Simulation summary

PBE gives WMo4B3 (I4/mcm) a net spin moment of 0.00 μ_B/atom.
r2SCAN predicts that Na2CdO2 (Cc) has a net spin moment of 0.00 μ_B/atom.
r2SCAN gives CsCu3S2 (P-3m1) a net spin moment of 0.00 μ_B/atom.
r²SCAN+rVV10 gives Rb2AgBSe4 (P-1) a net spin moment of 0.00 μ_B/atom.